Simulation summary

| formula | symmetry | case | experimental value | method | remark | result |
|---|---|---|---|---|---|---|
| H4CuO2Cl2 | Pmna | at 5 GPa | - | TASK | doubtful | orientationally averaged effective hole mass (harmonic average) 3.065 m₀ |
| MgFe2O4 | Fd-3m | - | ordered moment = 2.48 μB (spinel, for Fe, Fe3+ on octahedral B site, 14 mol% Mg on A sites, neutron diffraction) | DFT (LDA) | not the ground state | near-Fermi-level density of states (DOS, window half-width ≈ 0.4 eV) 1.022 states/eV per atom; spin polarization near the Fermi level -14.79 %; highest spin moment of any atom 3.397 μ_B |
| Ag9Au | P4/m, tetragonal | - | - | EAM (force field) | without LO-TO splitting | highest-frequency Γ mode without LO–TO splitting 172 cm⁻¹ |
| Hf2N2Se | P63/mmc, hexagonal | - | - | MS0 | - | orientationally averaged effective hole mass (harmonic average) 0.403 m₀ |
| Ta4VFe5 | P4/mmm | - | - | r²SCAN+rVV10 | doubtful | formation enthalpy 0.0 eV/atom |
| NiCuIn2 | P-6m2, hexagonal | - | - | DFT (LDA) | doubtful: it includes the strain energy of another functional's geometry | formation enthalpy 0.1 eV/atom |
| Co6Cu2FeNi | Amm2, orthorhombic | - | - | PET-OMat-S (machine-learned potential) | - | G_H 75.01 GPa; Young's modulus (Voigt–Reuss–Hill average) 189.8 GPa; VRH Poisson's ratio 0.265; polycrystalline longitudinal sound velocity 5.130 km s⁻¹; polycrystalline shear wave velocity 2.900 km s⁻¹; Debye temperature from elastic constants 430.7 K |
| Sn3SeTe2 | P3m1 | P3m1 order with 33% unlike pairs | - | r²SCAN0 | doubtful: it includes the strain energy of another functional's geometry | energy difference ΔE with respect to the P-3m1 arrangement having 33% dissimilar-atom pairs -0.149 meV per atom |
| CoAuCu4Sn6 | P-3m1, trigonal | - | - | DFT (LDA) | - | calculated bandgap 0.0 eV |
| ScAl3C3 | P63/mmc, hexagonal | - | - | GW (G0W0@HSE06) | - | calculated minimum direct energy gap 2.486 eV |
| LiSr2AgO4 | P4/mmm, tetragonal | - | - | vdW-DF2 | - | wavenumber of the lowest-lying optical phonon at the Brillouin zone centre (negative if imaginary) 92.57 cm⁻¹ |
| BaBi2HfO6 | R3, rhombohedral | - | - | mBEEF | - | calculated bandgap 3.4 eV |
| N | P63/mmc, hexagonal | +2% biaxial strain in the (0001) plane, other dimensions held | - | TASK | doubtful: the differences between the cells may be largely numerical noise or rounding | electron band mass 2.73 m₀ |
| Mn3Sn2Se2 | R-3m, rhombohedral | spins ferromagnetic | - | hybrid DFT (HSE06) | - | net spin moment 1.4 μB/atom |
| K2TaAlO6 | Fm-3m, cubic | -3% uniaxial strain along [001] | - | SOGGA | - | near-Fermi-level density of states (DOS, window half-width ≈ 0.2 eV) 0.595 states/eV per atom; E(ε) − E(0) 10.12 meV per atom; uniaxial tensile stress (negative in compression) -9.431 GPa |
| B31 NiSi | - | +1.8% shear strain between [001] and [100] | - | LAK | - | near-Fermi-level density of states (DOS, window half-width ≈ 0.2 eV) 0.264 states/eV per atom |
| Sr2HfFeO6 | Fm-3m, cubic | - | - | HSE12 | - | highest spin moment of any atom 1.803 μ_B |
| Au8In3Sn | R3m, rhombohedral | - | - | optPBE-vdW | - | average volume per atom 22 Å3/atom |
| V3B4 | Immm, orthorhombic | +3% uniaxial strain along [001] | - | HSEsol | - | near-Fermi-level density of states (DOS, window half-width ≈ 0.2 eV) 0.284 states/eV per atom |
| tetragonal Bi4Ti3O12 | - | at 5 GPa | - | WC | - | calculated minimum direct energy gap 2.468 eV |
| Zr4CrN5 | R-3m, rhombohedral | +3.6% uniaxial strain along [0001] | - | DFT (r2SCAN) | - | near-Fermi-level density of states (DOS, window half-width ≈ 0.2 eV) 0.275 states/eV per atom; spin polarization near the Fermi level -21.09 %; highest spin moment of any atom 2.520 μ_B |
| ReZrSe4 | Cmmm, orthorhombic | - | - | PET-OMat-S (machine-learned potential) | without LO-TO splitting | highest-frequency Γ mode without LO–TO splitting 249 cm⁻¹ |
| Co3Fe3Cu2 | Cmmm, orthorhombic | - | - | DFT (r2SCAN) | - | formation enthalpy 0.0 eV/atom |
| Cr2MoAu12 | I4/m, tetragonal | - | - | DFT (LDA) | - | near-Fermi-level density of states (DOS, window half-width ≈ 0.4 eV) 0.608 states/eV per atom; spin polarization near the Fermi level 46.15 %; highest spin moment of any atom 3.500 μ_B |